Computed values

Within r²SCAN, CuMgP4Si2 in I-4, no. 82 is found to have an electron occupation of the 3d subshell per copper atom of 9.7, an occupied Cu 3d band center relative to the Fermi level of -2.71 eV, an electron occupation of the 3p subshell per silicon atom of 2.4, an electron occupation of the 3p subshell per phosphorus atom of 4.0 and an occupied P 3p band center relative to the Fermi level of -2.94 eV. Within r²SCAN+rVV10, Ge2I3Br in C2/m is found to have an electron occupation of the 4s subshell per germanium atom of 2.0, a band center ε_4s − E_VBM of occupied Ge states of -6.54 eV, an electron occupation of the 4p subshell per germanium atom of 1.8, an electron occupation of the 5p subshell per iodine atom of 5.1, a band center ε_5p − E_VBM of occupied I states of -2.13 eV and an electron occupation of the 4p subshell per bromine atom of 5.3. C12H8CoN4 in C2/c was studied in r²SCAN+rVV10, where its electron occupation of the 3d subshell per cobalt atom equals 7.3, its band center ε_3d − E_VBM of occupied Co states equals -2.15 eV, its electron occupation of the 2p subshell per carbon atom equals 2.8, its band center ε_2p − E_VBM of occupied C states equals -5.30 eV, its electron occupation of the 2p subshell per nitrogen atom equals 3.5 and its band center ε_2p − E_VBM of occupied N states equals -5.06 eV. Within r²SCAN, AgCuP2Sr2 in P-6m2, no. 187 is found to have an electron occupation of the 3d subshell per copper atom of 9.8, a band center ε_3d − E_VBM of occupied Cu states of -3.45 eV, an electron occupation of the 4d subshell per silver atom of 9.8, a band center ε_4d − E_VBM of occupied Ag states of -5.85 eV, an electron occupation of the 3p subshell per phosphorus atom of 4.7 and a band center ε_3p − E_VBM of occupied P states of -3.17 eV. Ca2Li2O10Ta3 in I4/mmm, no. 139 was studied in r²SCAN, where its electron occupation of the 5d subshell per tantalum atom equals 2.5, its occupied Ta 5d band center relative to the Fermi level equals -7.58 eV, its electron occupation of the 2p subshell per oxygen atom equals 5.0 and its occupied O 2p band center relative to the Fermi level equals -6.53 eV. Within r²SCAN+rVV10, AuEuTe3Y in Cmcm, no. 63 is found to have an electron occupation of the 5s subshell per tellurium atom of 1.7, a band center ε_5s − E_VBM of occupied Te states of -11.90 eV, an electron occupation of the 5p subshell per tellurium atom of 4.5 and a band center ε_5p − E_VBM of occupied Te states of -3.34 eV. Within r²SCAN, Ni5Sr2Zn12 in R-3m, no. 166 is found to have an electron occupation of the 3d subshell per nickel atom of 9.1, an occupied Ni 3d band center relative to the Fermi level of -1.68 eV, an electron occupation of the 3d subshell per zinc atom of 10 and an occupied Zn 3d band center relative to the Fermi level of -7.51 eV. Within r²SCAN, MnIrGa in P-62m is found to have an electron occupation of the 4p subshell per gallium atom of 2.4 and an occupied Ga 4p band center relative to the Fermi level of -3.95 eV. C12H17N3O2S in Pc, no. 7 was studied in r²SCAN+rVV10, where its electron occupation of the 2p subshell per nitrogen atom equals 3.5, its band center ε_2p − E_VBM of occupied N states equals -5.47 eV, its electron occupation of the 3p subshell per sulfur atom equals 4.4 and its band center ε_3p − E_VBM of occupied S states equals -1.24 eV. Within r²SCAN+rVV10, F5GaIn2 in I4mm, no. 107 is found to have an electron occupation of the 4p subshell per gallium atom of 0.7, a band center ε_4p − E_VBM of occupied Ga states of -5.66 eV, an electron occupation of the 2p subshell per fluorine atom of 5.5 and a band center ε_2p − E_VBM of occupied F states of -4.73 eV. Cu3La in Pmmn, no. 59 was studied in r²SCAN, where its electron occupation of the 5d subshell per lanthanum atom equals 2.4, its occupied La 5d band center relative to the Fermi level equals -2.20 eV, its electron occupation of the 4f subshell per lanthanum atom equals 0.2, its occupied La 4f band center relative to the Fermi level equals -2.12 eV, its electron occupation of the 3d subshell per copper atom equals 9.7 and its occupied Cu 3d band center relative to the Fermi level equals -3.21 eV. Within r²SCAN, C3HfNb2 in Immm, no. 71 is found to have an electron occupation of the 5d subshell per hafnium atom of 2.8, an electron occupation of the 4d subshell per niobium atom of 3.8, an electron occupation of the 2p subshell per carbon atom of 3.3 and an occupied C 2p band center relative to the Fermi level of -4.15 eV. K2AgGa3F12 in R-3m was studied in r²SCAN, where its electron occupation of the 3p subshell per potassium atom equals 6.0, its band center ε_3p − E_VBM of occupied K states equals -11.83 eV, its electron occupation of the 4d subshell per silver atom equals 10, its band center ε_4d − E_VBM of occupied Ag states equals -0.47 eV, its electron occupation of the 4s subshell per gallium atom equals 0.4 and its band center ε_4s − E_VBM of occupied Ga states equals -7.58 eV. AuZn3Ga in P21 was studied in r²SCAN, where its electron occupation of the 5d subshell per gold atom equals 9.7, its occupied Au 5d band center relative to the Fermi level equals -5.50 eV, its electron occupation of the 3d subshell per zinc atom equals 10, its occupied Zn 3d band center relative to the Fermi level equals -7.96 eV, its electron occupation of the 4s subshell per gallium atom equals 1.6 and its occupied Ga 4s band center relative to the Fermi level equals -6.64 eV. F7HK3NbO in C2/c, no. 15 was studied in r²SCAN, where its electron occupation of the 3p subshell per potassium atom equals 6.0, its band center ε_3p − E_VBM of occupied K states equals -9.80 eV, its electron occupation of the 4d subshell per niobium atom equals 2.4, its band center ε_4d − E_VBM of occupied Nb states equals -3.00 eV, its electron occupation of the 2p subshell per oxygen atom equals 4.7 and its band center ε_2p − E_VBM of occupied O states equals -0.38 eV. AuCu3Zn2 in C2/c, no. 15 was studied in r²SCAN, where its electron occupation of the 3d subshell per copper atom equals 9.8, its occupied Cu 3d band center relative to the Fermi level equals -3.04 eV, its electron occupation of the 5d subshell per gold atom equals 9.8, its occupied Au 5d band center relative to the Fermi level equals -5.16 eV, its electron occupation of the 3d subshell per zinc atom equals 10 and its occupied Zn 3d band center relative to the Fermi level equals -7.71 eV. BLaNPd in P4/nmm, no. 129 was studied in r²SCAN, where its electron occupation of the 5d subshell per lanthanum atom equals 1.7, its occupied La 5d band center relative to the Fermi level equals -3.34 eV, its electron occupation of the 4f subshell per lanthanum atom equals 0.2, its occupied La 4f band center relative to the Fermi level equals -2.98 eV, its electron occupation of the 4d subshell per palladium atom equals 9.1 and its occupied Pd 4d band center relative to the Fermi level equals -3.94 eV. ZnPdBr6 in C2/m was studied in r²SCAN+rVV10, where its electron occupation of the 3d subshell per zinc atom equals 10, its band center ε_3d − E_VBM of occupied Zn states equals -5.75 eV, its electron occupation of the 4d subshell per palladium atom equals 8.5, its band center ε_4d − E_VBM of occupied Pd states equals -3.58 eV, its electron occupation of the 4p subshell per bromine atom equals 5.3 and its band center ε_4p − E_VBM of occupied Br states equals -1.81 eV. Sc4GaCBi in Cmcm was studied in r²SCAN, where its electron occupation of the 3d subshell per scandium atom equals 1.8, its occupied Sc 3d band center relative to the Fermi level equals -2.30 eV, its electron occupation of the 4s subshell per gallium atom equals 1.3, its occupied Ga 4s band center relative to the Fermi level equals -6.18 eV, its electron occupation of the 4p subshell per gallium atom equals 2.9 and its occupied Ga 4p band center relative to the Fermi level equals -1.44 eV. Ag4Zn2Zr3 in Cccm, no. 66 was studied in r²SCAN, where its electron occupation of the 4d subshell per zirconium atom equals 3.4, its occupied Zr 4d band center relative to the Fermi level equals -1.89 eV, its electron occupation of the 4d subshell per silver atom equals 9.7, its occupied Ag 4d band center relative to the Fermi level equals -5.42 eV, its electron occupation of the 3d subshell per zinc atom equals 10 and its occupied Zn 3d band center relative to the Fermi level equals -7.55 eV. Within r²SCAN, EuIrO6Sr3 in R-3c, no. 167 is found to have an electron occupation of the 2p subshell per oxygen atom of 5.1 and a band center ε_2p − E_VBM of occupied O states of -3.49 eV. VSiP in C2/m was studied in r²SCAN, where its electron occupation of the 3d subshell per vanadium atom equals 4.3, its occupied V 3d band center relative to the Fermi level equals -2.51 eV, its electron occupation of the 3p subshell per silicon atom equals 2.8, its occupied Si 3p band center relative to the Fermi level equals -5.28 eV, its electron occupation of the 3p subshell per phosphorus atom equals 3.4 and its occupied P 3p band center relative to the Fermi level equals -5.40 eV. Pt6ZnZr in P4/mmm, no. 123 was studied in r²SCAN, where its electron occupation of the 4d subshell per zirconium atom equals 2.9, its occupied Zr 4d band center relative to the Fermi level equals -3.63 eV, its electron occupation of the 5d subshell per platinum atom equals 9.0, its occupied Pt 5d band center relative to the Fermi level equals -3.43 eV, its electron occupation of the 3d subshell per zinc atom equals 10 and its occupied Zn 3d band center relative to the Fermi level equals -7.10 eV. BeF6LuTl in P2_1/m, no. 11 was studied in r²SCAN, where its electron occupation of the 6s subshell per thallium atom equals 1.8, its band center ε_6s − E_VBM of occupied Tl states equals -1.33 eV, its electron occupation of the 6p subshell per thallium atom equals 0.3, its band center ε_6p − E_VBM of occupied Tl states equals -3.06 eV, its electron occupation of the 5d subshell per lutetium atom equals 1.0 and its band center ε_5d − E_VBM of occupied Lu states equals -3.77 eV.